β-Si3N4(0001) (6.0 NH2/nm², 6.0 NH/nm²) after F substitution of 4.0 NH2/nm², reaction NH2(surface) + 1/2 F2(g) → F(surface) + 1/2 N2(g) + H2(g), surface area of 1.50 nm² per cell by HSE06//r2SCAN+rVV10 (remark: not checked against measurements) => coverage-averaged reaction energy, 0 → this coverage -2.86 eV
MoS2 nanosheet one layer thick, carrying 2.9 Cl adatoms per square nanometre, reaction HCl(g) → Cl(surface) + 1/2 H2(g), surface area of 1.40 nm² per cell by r2SCAN+rVV10 (remark: not checked against measurements; a rebuilt layer, which a real surface needn't reach; this coverage is unstable against its neighbours, or a lower structure was missed) => coverage-averaged reaction energy, 0 → this coverage 1.40 eV
initially clean W(110) after adsorption of 1.2 Cl atoms per nm², reaction Cl(g) → Cl(surface), surface area of 0.85 nm² per cell by RPBE//r2SCAN+rVV10 (remark: r2SCAN+rVV10 missed its lab check) => coverage-averaged reaction energy, 0 → this coverage -3.64 eV
initially bare Al(110), after adsorbing 1.1 F per nm², reaction 1/2 F2(g) → F(surface), 0.90 nm² cell by RPBE//r2SCAN+rVV10 (remark: r2SCAN+rVV10 missed its lab check) => coverage-averaged reaction energy, 0 → this coverage -4.16 eV